DFT (r2SCAN) run on (203) tetragonal Ir₅Pt surface [P4/mmm] finished: specific surface energy = 2.6 J m⁻²
r²SCAN+rVV10 run on (110) monoclinic Cs₂Ge₂S₅ surface [C2/c] finished: specific surface energy = 0.3 J m⁻²
DFT (r2SCAN) run on (301) orthorhombic CaAu₂Si surface [Pnma] finished: specific surface energy = 0.8 J m⁻²
DFT (r2SCAN) run on (010) M-gadolinium orthotantalate surface finished: specific surface energy = 0.8 J m⁻²
DFT (r2SCAN) run on (011) orthorhombic LaNd₂Co surface [Pnma] finished: specific surface energy = 0.8 J m⁻²
DFT (r2SCAN) run on (211) tetragonal Ca₁₅MgGe₁₆N₃₂ surface [I4̄] (remark: may be polar) finished: specific surface energy = 1.9 J m⁻²
DFT (PBEsol) run on (105) tetragonal Ti₅Si₂Sb surface [I4/mcm] finished: specific surface energy = 2.1 J m⁻²
DFT (r2SCAN) run on Co2B [I4/mcm], (101) surface finished: specific surface energy = 2.8 J m⁻²
r²SCAN+rVV10 run on Ag2InGaTe2Se2 [C2], (101) surface finished: specific surface energy = 0.4 J m⁻²
DFT (r2SCAN) run on (001) monoclinic Sr₂InAl₃ surface [Cm] finished: specific surface energy = 0.6 J m⁻²
DFT (PBEsol) run on (010) orthorhombic BaPdBi surface [Pnma] finished: specific surface energy = 0.6 J m⁻²
r²SCAN+rVV10 run on CdIn4Sb4Se [R3m], (10-11) surface finished: specific surface energy = 0.6 J m⁻²
DFT (r2SCAN) run on (001) tetragonal HfZn₂Ge surface [P4/mmm] finished: specific surface energy = 1.1 J m⁻²
r²SCAN+U run on (111) beta-manganese(II) pyrovanadate surface finished: specific surface energy = 0.7 J m⁻²
DFT (r2SCAN) run on (201̄) triclinic Sr₈CeZr₇O₂₄ surface [P1̄] finished: specific surface energy = 1.2 J m⁻²
DFT (PBEsol) run on (230) wurtzite-stannite Ag₂HgSnSe₄ surface finished: specific surface energy = 0.2 J m⁻²
r²SCAN+rVV10 run on ScPd2Au [Pmmn], (100) surface finished: specific surface energy = 1.6 J m⁻²
DFT (r2SCAN) run on Cs12Hg11SnSb12Se36 [Cm], (11-1) surface finished: specific surface energy = 0.1 J m⁻²
DFT (r2SCAN) run on PbHf2O5 [Cmmm], (100) surface (remark: perhaps lowered by a distortion) finished: specific surface energy = 0.8 J m⁻²
DFT (r2SCAN) run on (101) orthorhombic ScNiB₂ surface [Pnma], non-spin-polarized finished: specific surface energy = 2.0 J m⁻²
DFT (r2SCAN) run on (221) cubic NbMo surface [Pm3̄m] finished: specific surface energy = 3.0 J m⁻²
DFT (PBEsol) run on (112̄0) hexagonal Zr₅RuSb₃ surface [P6₃/mcm] finished: specific surface energy = 1.3 J m⁻²
r²SCAN+rVV10 run on (310) A15 Mo₃Os surface finished: specific surface energy = 3.6 J m⁻²
DFT (r2SCAN) run on SrLa7Cu4Sn4O24 [Pm], (101) surface finished: specific surface energy = 1.2 J m⁻²